[transition-state theory on ωB97M-V//r2SCAN+rVV10] amorphous Si3N4 with 4.3 NH2 and 4.3 NH per nm², reaction Mo(CO)6 → MoC6O6(NH2)* (in which the surface's Si-N bond parts, with what it took from the surface in brackets) at a full inhibitor layer of 1,2,4-triazole (bound by triazole + NH2* → C2H2N3* + NH3; 3.4 per nm²), less one molecule per cell,, 1.16 nm² cell, gas at 10 Pa (remark: not checked against measurements; its edge-sharing tetrahedra may be unusually reactive; one patch of a glass that a learned potential made; the slab has a lower form; with estimated vibrations): log10 of the net rate per site in s⁻¹ at 150 °C, ignoring competing reactions = -18.5, log10 of the net rate per site in s⁻¹ at 250 °C, ignoring competing reactions = -15.0, log10 of the net rate per site in s⁻¹ at 350 °C, ignoring competing reactions = -12.7
[transition-state theory on r2SCAN+rVV10] a-HfO2 (6.7 OH/nm²), reaction [C2H3O2]* + HfCp2Me2 → Me* + [C2H3O2]Hf(C5H5)2Me* (HfCp2Me2 = bis(cyclopentadienyl)dimethylhafnium) at a full inhibitor layer of acetic acid (bound by AcOH + OH* → C2H3O2* + H2O; 6.7 per nm²), 1.19 nm² cell, gas at 10 Pa (remark: not checked against measurements; from a constrained structure, not a true saddle; one patch of a glass that a learned potential made; the product can fall back, so it assumes a further step that takes 1 s; with estimated vibrations): log10 of the net rate per site in s⁻¹ at 150 °C, ignoring competing reactions = -27.6, log10 of the net rate per site in s⁻¹ at 250 °C, ignoring competing reactions = -25.3, log10 of the net rate per site in s⁻¹ at 350 °C, ignoring competing reactions = -23.8
[transition-state theory on optB88-vdW//r2SCAN+rVV10] bare Cu(111) slab, reaction Ru(EtCp)2 → C14H17Ru* + H* (by C-H scission; Ru(EtCp)2 = bis(ethylcyclopentadienyl)ruthenium) at a full inhibitor layer of ethanethiol (bound by EtSH → C2H5S* + ½ H2; 6.1 per nm²), less one molecule per cell,, 1.48 nm² cell, gas at 10 Pa (remark: not checked against measurements; assumes that the H is carried off; with estimated vibrations): log10 of the net rate per site in s⁻¹ at 150 °C, ignoring competing reactions = -8.4, log10 of the net rate per site in s⁻¹ at 250 °C, ignoring competing reactions = -6.9, log10 of the net rate per site in s⁻¹ at 350 °C, ignoring competing reactions = -5.9
[transition-state theory on ωB97M-V//r2SCAN+rVV10] amorphous SiO2 with 4.1 OH per nm², reaction PH3 → PH2* + H* (with the H going to the surface's O, opening one of the surface's Si-O bonds), 1.45 nm² cell, gas at 10 Pa (remark: r2SCAN+rVV10 missed its lab check on sticking probabilities; one patch of a glass that a learned potential made; the product can fall back, so it assumes a further step that takes 1 s; the slab has a lower form): log10 of the net rate per site in s⁻¹ at 150 °C, ignoring competing reactions = -23.8, log10 of the net rate per site in s⁻¹ at 250 °C, ignoring competing reactions = -19.4, log10 of the net rate per site in s⁻¹ at 350 °C, ignoring competing reactions = -17.9, log10 of the net rate per site in s⁻¹ at 450 °C, ignoring competing reactions = -16.9
[transition-state theory on optB88-vdW//r2SCAN+rVV10] bare Ru(0001) slab, reaction [C2H5O]* + Ru(dmbd)(CO)3 → [C2H5O]Ru(dmbd)(CO)2* + CO (Ru(dmbd)(CO)3 = tricarbonyl(2,3-dimethylbutadiene)ruthenium) at a full inhibitor layer of ethanol (bound by EtOH → C2H5O* + ½ H2; 5.7 per nm²), less one molecule per cell,, 1.57 nm² cell, gas at 10 Pa (remark: not checked against measurements; from a constrained structure, not a true saddle; the top may be a constrained point on the way into the layer; with estimated vibrations): log10 of the net rate per site in s⁻¹ at 150 °C, ignoring competing reactions = -11.3, log10 of the net rate per site in s⁻¹ at 250 °C, ignoring competing reactions = -9.7, log10 of the net rate per site in s⁻¹ at 350 °C, ignoring competing reactions = -8.5
[transition-state theory on optB88-vdW//r2SCAN+rVV10] a-Al2O3 (7.2 OH/nm²), reaction O-[C4H12NSi]* + Hf(NMe2)4 → O-Hf(NMe2)3* + [C4H12NSi]NMe2 (Hf(NMe2)4 = tetrakis(dimethylamido)hafnium) at a full inhibitor layer of bis(dimethylamino)dimethylsilane (bound by SiMe2(NMe2)2 + H* → SiC4H12N* + C2H7N; 1.8 per nm²), less one molecule per cell,, 1.11 nm² cell, gas at 10 Pa (remark: not checked against measurements; crowded by its periodic images; from a constrained structure, not a true saddle; one patch of a glass that a learned potential made; the slab has a lower form; with estimated vibrations): log10 of the net rate per site in s⁻¹ at 150 °C, ignoring competing reactions = -6.9, log10 of the net rate per site in s⁻¹ at 250 °C, ignoring competing reactions = -5.9, log10 of the net rate per site in s⁻¹ at 350 °C, ignoring competing reactions = -5.8
[transition-state theory on r2SCAN+rVV10] AlN(0001) with 3/4 ML NH2 and 1/4 ML NH3 on the top-layer Al atoms, reaction N-H* + MoOCl4 → N-MoCl4(OH)*, 1.00 nm² cell, gas at 10 Pa (remark: this method missed its lab check on sticking probabilities; an electron probably moves on adsorption; other bonds change too; the adsorbed molecule is an ion; the polar slab has an unscreened field; the product can fall back, so it assumes a further step that takes 1 s; with estimated vibrations): log10 of the net rate per site in s⁻¹ at 150 °C, ignoring competing reactions = -5.2, log10 of the net rate per site in s⁻¹ at 250 °C, ignoring competing reactions = -6.8, log10 of the net rate per site in s⁻¹ at 350 °C, ignoring competing reactions = -8.0, log10 of the net rate per site in s⁻¹ at 450 °C, ignoring competing reactions = -8.8
[transition-state theory on rev-vdW-DF2//r2SCAN+rVV10] bare Mo(110) slab, reaction MoCl5 → MoCl4* + Cl* at a full inhibitor layer of bis(dimethylamino)dimethylsilane (bound by SiMe2(NMe2)2 → SiC6H17N2* + ½ H2; 2.0 per nm²), less one molecule per cell,, 1.54 nm² cell, gas at 10 Pa (remark: not checked against measurements; an upper limit; its electronic state is in doubt; other bonds change too; with estimated vibrations): log10 of the net rate per site in s⁻¹ at 250 °C, ignoring competing reactions = 4.1, log10 of the net rate per site in s⁻¹ at 400 °C, ignoring competing reactions = 4.1, log10 of the net rate per site in s⁻¹ at 550 °C, ignoring competing reactions = 4.0
[transition-state theory on r2SCAN+rVV10] bare W(110) slab, reaction [C2H5O]* + Hf(MeCp)2Me(OMe) → Me* + [C2H5O]Hf(MeCp)2(OMe) (Hf(MeCp)2Me(OMe) = methoxo(methyl)bis(methylcyclopentadienyl)hafnium) at a full inhibitor layer of ethanol (bound by EtOH → C2H5O* + ½ H2; 6.7 per nm²), 1.48 nm² cell, gas at 10 Pa (remark: not checked against measurements; a higher saddle may lie on the way; an inhibitor lifts off the surface, over an unknown barrier; from a constrained structure, not a true saddle; includes a rearrangement of the surface; the separated products may be too high; the top may be a constrained point on the way into the layer; with estimated vibrations): log10 of the net rate per site in s⁻¹ at 150 °C, ignoring competing reactions = -32.5, log10 of the net rate per site in s⁻¹ at 250 °C, ignoring competing reactions = -27.3, log10 of the net rate per site in s⁻¹ at 350 °C, ignoring competing reactions = -23.7
[transition-state theory on rev-vdW-DF2//r2SCAN+rVV10] bare TiN(100) surface, reaction MoCl5 → MoCl4* + Cl* at a full inhibitor layer of butylphosphonic acid (bound by BuPO3H2 → PC4H10O3* + ½ H2; 5.6 per nm²), 1.78 nm² cell, gas at 10 Pa (remark: not checked against measurements; a surface atom is drawn up, over an unknown barrier; from a constrained structure, not a true saddle; the adsorbed precursor is ionized, so this holds only at about one per cell; the final products' energy is unknown; with estimated vibrations): log10 of the net rate per site in s⁻¹ at 250 °C, ignoring competing reactions = -54.6, log10 of the net rate per site in s⁻¹ at 400 °C, ignoring competing reactions = -42.9, log10 of the net rate per site in s⁻¹ at 550 °C, ignoring competing reactions = -35.5
[transition-state theory on rev-vdW-DF2//r2SCAN+rVV10] bare TiSi2(001) in the C54 phase, reaction MoO2Cl2 → MoOCl2* + O* at a full inhibitor layer of butanal (bound by butanal → C4H7O* + H*; 3.8 per nm²), 1.57 nm² cell, gas at 10 Pa (remark: not checked against measurements; other bonds change too; the inhibitors move aside, over an unknown barrier; the product can fall back, so it assumes a further step that takes 1 s; the slab has a lower form; with estimated vibrations): log10 of the net rate per site in s⁻¹ at 250 °C, ignoring competing reactions = 4.2, log10 of the net rate per site in s⁻¹ at 400 °C, ignoring competing reactions = 1.4, log10 of the net rate per site in s⁻¹ at 550 °C, ignoring competing reactions = -1.4
[transition-state theory on rev-vdW-DF2//r2SCAN+rVV10] bare NiAl(110) surface, reaction [C6H6N]* + HfCl4 → Cl* + [C6H6N]HfCl3 at a full inhibitor layer of aniline (bound by aniline → C6H6N* + ½ H2; 4.3 per nm²), 0.92 nm² cell, gas at 10 Pa (remark: not checked against measurements; a lower path may exist; from a constrained structure, not a true saddle; with estimated vibrations): log10 of the net rate per site in s⁻¹ at 150 °C, ignoring competing reactions = -21.3, log10 of the net rate per site in s⁻¹ at 250 °C, ignoring competing reactions = -17.3, log10 of the net rate per site in s⁻¹ at 350 °C, ignoring competing reactions = -14.5